DFT results

extra H atom at an interstitial site near the amorphous HfO2/amorphous InGa3Zn2O8 interface (1.2 Å from interface 2 in a-InGa3Zn2O8, bonded to 1 O for q = +1 and to 2 Zn for q = -1) was studied in r²SCAN (remark: one site in one model; one charge is only metastable; the glass itself may hold the carrier; not converged with the cell's size; the same calculation in HSE06 missed its lab check), where its thermodynamic charge-state transition energy (+1/-1) measured from the valence band top of amorphous InGa3Zn2O8 equals 2.53 eV. Within HSE, a vacant Ga site near the interface of an amorphous Al2O3 overlayer on amorphous InGa3Zn2O8 (depth in a-InGa3Zn2O8 = 2.2 Å, relative to interface 1) (remark: one site in one model; the defect moves or rebonds away from this site; includes a wider rearrangement of the stack; this method missed its lab check) is found to have a thermodynamic charge-state transition energy (-1/-3) measured from the valence band top of amorphous InGa3Zn2O8 of 1.79 eV.